r²SCAN+rVV10 gives a metal–ferroelectric–metal stack (P4mm BaTiO3 (001) film, RhAl (001) electrodes with Rh termination, short-circuited) (17 cation planes thick, ending in TiO2, CsCl-type RhAl strained to fit the film, abrupt single-domain model, planes counted from the interface that the polarization points away from) (remark: not checked against measurements; the electrode is strained by up to 5.7%) an average Bader charge of the cations in cation plane 1 of 2.17 e, an average Bader charge of the cations in cation plane 2 of 1.57 e, an average Bader charge of the cations in cation plane 3 of 2.29 e, an average Bader charge of the cations in cation plane 4 of 1.56 e, an average Bader charge of the cations in cation plane 5 of 2.29 e and an average Bader charge of the cations in cation plane 6 of 1.56 e.
r²SCAN+rVV10 predicts that the short-circuited Mo(110)/Pca2_1-Hf0.5Zr0.5O2(001)/Mo(110) heterostructure (8 cation planes thick, ordered alloy, bcc Mo strained to fit the film, abrupt single-domain model, polarization counted from cubic fluorite, with 1/2 H added for each outermost cation at its top interface, polarized away from the top interface, planes counted from the interface that the polarization points away from) (remark: not checked against measurements) has an average Bader charge of the cations in cation plane 1 of 2.49 e, an average Bader charge of the cations in cation plane 2 of 2.67 e, an average Bader charge of the cations in cation plane 3 of 2.67 e, an average Bader charge of the cations in cation plane 4 of 2.67 e, an average Bader charge of the cations in cation plane 5 of 2.67 e and an average Bader charge of the cations in cation plane 6 of 2.67 e.
r²SCAN+rVV10 predicts that the short-circuited Ru(0001)/Pca2_1-Hf0.5Zr0.5O2(111)/Ru(0001) heterostructure (6 cation planes thick, ordered alloy, hcp Ru strained to fit the film, abrupt single-domain model, polarization counted from cubic fluorite, polarized from bottom to top, with one O vacancy in the outermost layer at the bottom interface, one per 45 Å², neutral cell, planes counted from the interface that the polarization points away from) (remark: not checked against measurements) has an average Bader charge of the cations in cation plane 1 of 2.50 e, an average Bader charge of the cations in cation plane 2 of 2.67 e, an average Bader charge of the cations in cation plane 3 of 2.67 e, an average Bader charge of the cations in cation plane 4 of 2.67 e, an average Bader charge of the cations in cation plane 5 of 2.67 e and an average Bader charge of the cations in cation plane 6 of 2.52 e.
r²SCAN+rVV10 gives a short-circuited Hf(0001)/wurtzite GaN(0001)/Hf(0001) capacitor (8 cation planes thick, hcp Hf strained to fit the film, single domain, planes counted from the interface that the polarization points away from) (remark: not checked against measurements; an interface reacted) an average Bader charge of the cations in cation plane 1 of -0.14 e, an average Bader charge of the cations in cation plane 2 of 1.62 e, an average Bader charge of the cations in cation plane 3 of 1.62 e, an average Bader charge of the cations in cation plane 4 of 1.62 e, an average Bader charge of the cations in cation plane 5 of 1.62 e and an average Bader charge of the cations in cation plane 6 of 1.62 e.
r²SCAN+rVV10 gives the short-circuited Ir(110)/Pca2_1-Hf0.5Zr0.5O2(001)/Ir(110) heterostructure (8 cation planes thick, ordered alloy, fcc Ir strained to fit the film, abrupt single-domain model, polarization counted from cubic fluorite, polarized from bottom to top, with one O vacancy in the outermost layer at the bottom interface, one per 79 Å², neutral cell, planes counted from the interface that the polarization points away from) (remark: not checked against measurements) an average Bader charge of the cations in cation plane 1 of 2.56 e, an average Bader charge of the cations in cation plane 2 of 2.67 e, an average Bader charge of the cations in cation plane 3 of 2.67 e, an average Bader charge of the cations in cation plane 4 of 2.67 e, an average Bader charge of the cations in cation plane 5 of 2.67 e and an average Bader charge of the cations in cation plane 6 of 2.67 e.
r²SCAN+rVV10 predicts that a shorted MIM capacitor with a wurtzite AlN(0001) dielectric and Mo(110) electrodes (6 cation planes thick, bcc Mo strained to fit the film, abrupt single-domain model, planes counted from the interface that the polarization points away from) (remark: not checked against measurements) has an average Bader charge of the cations in cation plane 1 of 2.38 e, an average Bader charge of the cations in cation plane 2 of 2.39 e, an average Bader charge of the cations in cation plane 3 of 2.39 e, an average Bader charge of the cations in cation plane 4 of 2.39 e, an average Bader charge of the cations in cation plane 5 of 2.39 e and an average Bader charge of the cations in cation plane 6 of 2.14 e.
r²SCAN+rVV10 predicts that a metal-ferroelectric-metal stack of (001)-oriented P4mm PbTiO3 and Pd(001) electrodes at zero bias (17 cation planes thick, ending in TiO2, fcc Pd strained to fit the film, abrupt single-domain model, planes counted from the interface that the polarization points away from) (remark: not checked against measurements) has an average Bader charge of the cations in cation plane 1 of 2.23 e, an average Bader charge of the cations in cation plane 2 of 1.44 e, an average Bader charge of the cations in cation plane 3 of 2.30 e, an average Bader charge of the cations in cation plane 4 of 1.43 e, an average Bader charge of the cations in cation plane 5 of 2.30 e and an average Bader charge of the cations in cation plane 6 of 1.43 e.
r²SCAN+rVV10 predicts that a shorted TiC/KNbO3/TiC ferroelectric capacitor (tetragonal P4mm film, all layers (001)-oriented) (16 cation planes thick, ending in NbO2 below and KO above, rock-salt TiC strained to fit the film, abrupt single-domain model, polarized toward the top interface, planes counted from the interface that the polarization points away from) (remark: not checked against measurements; the electrode is strained by up to 8.1%) has an average Bader charge of the cations in cation plane 1 of 2.70 e, an average Bader charge of the cations in cation plane 2 of 0.83 e, an average Bader charge of the cations in cation plane 3 of 2.86 e, an average Bader charge of the cations in cation plane 4 of 0.83 e, an average Bader charge of the cations in cation plane 5 of 2.86 e and an average Bader charge of the cations in cation plane 6 of 0.83 e.
r²SCAN+rVV10 predicts that a shorted capacitor of tetragonal (P4mm) PbZr0.5Ti0.5O3 (001) between SrO-ended SrNbO3(001) electrodes (17 cation planes thick, ending in (Zr,Ti)O2, ordered alloy, cubic perovskite SrNbO3 strained to fit the film, abrupt single-domain model, planes counted from the interface that the polarization points away from) (remark: not checked against measurements) has an average Bader charge of the cations in cation plane 1 of 2.45 e, an average Bader charge of the cations in cation plane 2 of 1.40 e, an average Bader charge of the cations in cation plane 3 of 2.46 e, an average Bader charge of the cations in cation plane 4 of 1.40 e, an average Bader charge of the cations in cation plane 5 of 2.46 e and an average Bader charge of the cations in cation plane 6 of 1.40 e.
r²SCAN+rVV10 gives a shorted MIM capacitor with a wurtzite Al0.67Sc0.33N(0001) dielectric and Al(111) electrodes (8 cation planes thick, ordered alloy with zigzag chains of the rarer cation, fcc Al strained to fit the film, abrupt single-domain model, with 1 N added for each outermost cation at its top interface, polarized away from the top interface, planes counted from the interface that the polarization points away from) (remark: not checked against measurements; an electrode reconstructed) an average Bader charge of the cations in cation plane 1 of 2.24 e, an average Bader charge of the cations in cation plane 2 of 2.23 e, an average Bader charge of the cations in cation plane 3 of 2.23 e, an average Bader charge of the cations in cation plane 4 of 2.23 e, an average Bader charge of the cations in cation plane 5 of 2.23 e and an average Bader charge of the cations in cation plane 6 of 2.23 e.
r²SCAN+rVV10 gives the short-circuited W(110)/Pca2_1-Hf0.5Zr0.5O2(001)/W(110) heterostructure (8 cation planes thick, ordered alloy, at -2% biaxial strain, bcc W strained to fit the film, abrupt single-domain model, polarization counted from cubic fluorite, planes counted from the interface that the polarization points away from) (remark: not checked against measurements) an average Bader charge of the cations in cation plane 1 of 2.46 e, an average Bader charge of the cations in cation plane 2 of 2.66 e, an average Bader charge of the cations in cation plane 3 of 2.66 e, an average Bader charge of the cations in cation plane 4 of 2.66 e, an average Bader charge of the cations in cation plane 5 of 2.66 e and an average Bader charge of the cations in cation plane 6 of 2.66 e.
r²SCAN+rVV10 predicts that (0001)-oriented wurtzite-type GaN between B-terminated ZrB2(0001) electrodes at zero bias (8 cation planes thick, AlB2-type ZrB2 strained to fit the film, abrupt single-domain model, planes counted from the interface that the polarization points away from) (remark: not checked against measurements) has an average Bader charge of the cations in cation plane 1 of 1.62 e, an average Bader charge of the cations in cation plane 2 of 1.61 e, an average Bader charge of the cations in cation plane 3 of 1.62 e, an average Bader charge of the cations in cation plane 4 of 1.62 e, an average Bader charge of the cations in cation plane 5 of 1.62 e and an average Bader charge of the cations in cation plane 6 of 1.62 e.
r²SCAN+rVV10 predicts that a shorted MIM capacitor with a wurtzite AlN(0001) dielectric and Pt(111) electrodes (6 cation planes thick, fcc Pt strained to fit the film, abrupt single-domain model, planes counted from the interface that the polarization points away from) (remark: not checked against measurements; an electrode reconstructed) has an average Bader charge of the cations in cation plane 1 of 2.40 e, an average Bader charge of the cations in cation plane 2 of 2.40 e, an average Bader charge of the cations in cation plane 3 of 2.40 e, an average Bader charge of the cations in cation plane 4 of 2.40 e, an average Bader charge of the cations in cation plane 5 of 2.40 e and an average Bader charge of the cations in cation plane 6 of 2.36 e.
r²SCAN+rVV10 gives the short-circuited Pt(110)/Pca2_1-Hf0.5Zr0.5O2(001)/Pt(110) heterostructure (8 cation planes thick, ordered alloy, fcc Pt strained to fit the film, abrupt single-domain model, polarization counted from cubic fluorite, polarized from bottom to top, with one O vacancy in the outermost layer at the bottom interface, one per 79 Å², neutral cell, planes counted from the interface that the polarization points away from) (remark: not checked against measurements; the electrode is strained by up to 5.7%; an electrode reconstructed) an average Bader charge of the cations in cation plane 1 of 2.58 e, an average Bader charge of the cations in cation plane 2 of 2.67 e, an average Bader charge of the cations in cation plane 3 of 2.67 e, an average Bader charge of the cations in cation plane 4 of 2.67 e, an average Bader charge of the cations in cation plane 5 of 2.67 e and an average Bader charge of the cations in cation plane 6 of 2.67 e.
r²SCAN+rVV10 gives a shorted capacitor of tetragonal (P4mm) PbTiO3 (001) between Pt(001) electrodes (17 cation planes thick, ending in TiO2, fcc Pt strained to fit the film, abrupt single-domain model, with Hf in place of all the outermost cations at its top interface, polarized toward the top interface, planes counted from the interface that the polarization points away from) (remark: not checked against measurements) an average Bader charge of the cations in cation plane 1 of 2.23 e, an average Bader charge of the cations in cation plane 2 of 1.43 e, an average Bader charge of the cations in cation plane 3 of 2.28 e, an average Bader charge of the cations in cation plane 4 of 1.42 e, an average Bader charge of the cations in cation plane 5 of 2.28 e and an average Bader charge of the cations in cation plane 6 of 1.42 e.
r²SCAN+rVV10 predicts that a shorted MIM capacitor with a wurtzite Al0.86Sc0.14N(0001) dielectric and Cu(111) electrodes (8 cation planes thick, ordered alloy with zigzag chains of the rarer cation, fcc Cu strained to fit the film, abrupt single-domain model, planes counted from the interface that the polarization points away from) (remark: not checked against measurements) has an average Bader charge of the cations in cation plane 1 of 2.32 e, an average Bader charge of the cations in cation plane 2 of 2.33 e, an average Bader charge of the cations in cation plane 3 of 2.34 e, an average Bader charge of the cations in cation plane 4 of 2.33 e, an average Bader charge of the cations in cation plane 5 of 2.33 e and an average Bader charge of the cations in cation plane 6 of 2.33 e.
r²SCAN+rVV10 gives a shorted capacitor of polar (Pca21) Hf0.5Zr0.5O2 (001) between Ta-ended TaN(111) electrodes (4 cation planes thick, ordered alloy, rock-salt TaN strained to fit the film, abrupt single-domain model, polarization counted from cubic fluorite, planes counted from the interface that the polarization points away from) (remark: not checked against measurements; an electrode reconstructed) an average Bader charge of the cations in cation plane 1 of 2.36 e, an average Bader charge of the cations in cation plane 2 of 2.66 e, an average Bader charge of the cations in cation plane 3 of 2.66 e and an average Bader charge of the cations in cation plane 4 of 2.12 e.